Computed values

Calculations on the lead cadmium sulfide Pb₂CdS₃ in No. 38 with DFT (PBEsol) (remark: doubtful) yield a m_e* of 0.51 m_0.
Calculations on Cl1 Ho1 S1 in No. 59 (-0.75% uniaxial strain along [001]) with rev-vdW-DF2 yield a net spin moment of 1.3 μ_B/atom.
With rVV10, we obtain for the hafnium telluride Hf₃Te₂ in No. 139 a DOS within ~0.2 eV of E_F of 0.533 states/eV per atom.
With DFT (PBEsol), we obtain for the vanadium nickel germanide VNiGe in No. 187 (+1.5% shear strain between [0001] and [1-100]) a reflectivity at 589 nm of 48.49 %, a n at 589 nm of 3.652, a k at 589 nm of 2.592, a n at 193 nm of 2.036 and a k at 193 nm of 2.458.
Calculations on Cu1 Ga1 O1 S1 in No. 160 with DFT (PBEsol) (remark: without LO-TO splitting) yield a highest Γ-point phonon frequency of 616 cm⁻¹.
With hybrid DFT (HSE06), we obtain for the strontium phosphide SrP₆ in No. 70 (at 1 GPa) a theoretical bandgap energy of 0.0 eV.
With DFT (PBEsol), we obtain for ScAl6GaP8 in P3m1 (remark: doubtful: the cell is unstable against strain in DFT) an elastic stiffness constant C11 of 138.9 GPa, an elastic stiffness constant C12 of 57.53 GPa, an elastic stiffness constant C13 of 48.06 GPa, an elastic stiffness constant C33 of 161.9 GPa and an elastic stiffness constant C44 of -30.63 GPa.
With MACE-MPA-0 (machine-learned potential), we obtain for intermetallic Fe₄CoGa₂ in No. 166 (remark: without LO-TO splitting) a highest Γ-point phonon frequency of 230 cm⁻¹.
With PBEsol+U, we obtain for the gold scandium oxide AuScO₂ in No. 166 an elastic stiffness constant C13 of 118.4 GPa, an elastic stiffness constant C33 of 385.0 GPa, an elastic stiffness constant C44 of 19.10 GPa, a ν_VRH of 0.367, a v_L (polycrystal) of 4.990 km s⁻¹ and a polycrystalline transverse sound velocity of 2.291 km s⁻¹.
Calculations on the barium lead titanium selenide BaPbTiSe₄ in No. 11 with DFT (r2SCAN) yield a m_e* of 0.70 m_0.
With rVV10, we obtain for C₆H₂Cl₂O₄ in No. 14 a wavenumber of the lowest-lying optical phonon at the Brillouin zone centre (negative if imaginary) of 70.11 cm⁻¹.
With optB88-vdW, we obtain for intermetallic CoAg₂Sn₄ in No. 12 a DOS within ~0.2 eV of E_F of 0.375 states/eV per atom.
Calculations on Br1 Cl1 O2 Rb6 in No. 65 with TASK yield a m_e* of 0.46 m_0.
With DFT (r2SCAN), we obtain for B1 Ga1 N2 in No. 156 a formation energy of -0.5 eV atom⁻¹.
Calculations on intermetallic AuAg₂Sn₄ in No. 12 (-3% biaxial strain in the (001) plane) with DFT (r2SCAN) yield an a-axis length of 12.82 Å, a b of 4.297 Å, a length of lattice vector c of 6.093 Å, a crystallographic density D_x of 9.190 g/cm^3, an average nearest-neighbor distance of 2.804 Å and a shortest Au–X distance (X in the first shell) of 2.757 Å.
With MACE-MPA-0 (machine-learned potential), we obtain for NbPd3Pt5 in Imm2 a bulk modulus B_0 of 231 GPa.